hybrid DFT (HSE06) gives a (10-10)-oriented BaNiGa2 surface (R-3m, No. 166) (7.2 Å film) a WF of 3.27 eV.
DFT (r2SCAN) predicts that a neutral H interstitial in Sn8Si7C (Cm, No. 8) (48-atom cell, from the pure elements) (remark: doubtful: it includes the strain energy of another functional's geometry) has a formation energy E_f of 1.68 eV.
r2SCAN+rVV10 gives a (100)-oriented MgLa2Y surface (I-4m2, No. 119) (12.3 Å film) (remark: doubtful: it includes the strain energy of another functional's geometry) an E_surf of 0.91 J m-2.
CAM-B3LYP gives Mg5S3Te2 (Immm, No. 71) a calculated electronic band gap of 3.78 eV.
DFT (PBEsol) gives a neutral Si vacancy defect in Sc4Si3 (I-43d, No. 220) (28-atom cell, Si-rich) a formation energy E_f of 2.56 eV.
SevenNet-0 (machine-learned potential) gives a neutral Se vacancy in Cr5Te6Se2 (C2/m) (26-atom cell, from the pure elements) a formation energy E_f of 2.22 eV.
hybrid DFT (HSE06) predicts that Li4Tl2Al2SeS7 (P1, No. 1) (remark: doubtful: it includes the strain energy of another functional's geometry) has a mixing enthalpy with respect to I-4 Li2TlAlSe4 and I-4 Li2TlAlS4 of 2.333 meV per atom.
DFT (r2SCAN) gives Zr3Ta2AlC2 (P3m1, No. 156) a cell length a of 3.193 Å and a lattice parameter c of 15.03 Å.